Compound & Case & Functional & Remark & ¹¹⁵In NQCC (C_Q) [MHz] \\
\hline
a-InZnO (In:Zn = 5:1) & In atom (bonded to 5 O and 1 H; to 6 O without the defect; 1.98 Å from the defect) at an O vacancy holding one H (charge +1; as H on metal; the missing O was bonded to 3 In; nearest metals In at 1.9 Å, In at 2.0 Å, In at 2.1 Å, In at 3.6 Å and In at 3.7 Å) & HSE06 on r2SCAN geometries & such values missed their lab check, which had only other elements; a learned potential made the glass & 210 \\